Simulation summary

According to TASK, AgCuBr6 [R-3] has a density of states within about 0.2 eV of the Fermi level of 0.964 states/eV per atom.

According to r2SCAN, Nb2RuMo [Pmmm] has a density of 9.826 g/cm³, a mean distance to the nearest neighbour of 2.724 Å, a lattice constant a of 3.182 Å, a lattice constant b of 4.422 Å, a lattice constant c of 4.598 Å and a mean distance from the Ru site to its 8 nearest neighbours of 2.760 Å.

According to r2SCAN+rVV10, HfNi4Au [F-43m] has a formation energy of -0.4 eV per atom.

At the MS0 level, HfTiN2O [I4mm] (remark: doubtful) shows a mean electron effective mass of 0.36 electron masses.

At the AM05 level, Lu3Cu2AgO6 [C2/m] shows a mean electron effective mass of 0.60 electron masses.

According to r2SCAN+D4+SOC, K2NiF4-type rubidium tetrafluorozincate has a volume of 17 Å³ per atom.

According to DSH, Ba3Ca4O7 [Immm] has a theoretical smallest direct gap of 5.335 eV.

According to HSE06, Ta2Si [I4/mcm] (+2.4% uniaxial strain along [100], other dimensions held) has a density of states within about 0.2 eV of the Fermi level of 0.381 states/eV per atom, an energy relative to the unstrained cell of 9.541 meV/atom and a uniaxial stress, positive in tension of 7.993 GPa.

At the MACE-MPA-0 (machine-learned potential) level, Ti4CoSi [I422] shows a bulk modulus of 148 GPa.

At the PET-MAD-S 1.6 (machine-learned potential) level, SrPbSSe [P4/mmm] shows a formation energy of -1.6 eV per atom.

At the LDA level, MgZnSe2 [R-3m] shows a formation energy of -0.9 eV per atom.

According to AM05, MgHgGe2P4 [I-4] has a mean electron effective mass of 0.09 electron masses.